Simulation summary

Q: What does HSE06 give for Cs2 F6 Rb1 Ti1 (space group P-1, no. 2)?
A: The largest sphere-integrated Ti moment magnitude is 0.71 Bohr magnetons.

Task: estimate the HSE06 result for Ac3Ni2AlO9 (space group P-3m1).
Answer: largest sphere-integrated Ni moment magnitude 1.21 Bohr magnetons and largest sphere-integrated O moment magnitude 0.18 Bohr magnetons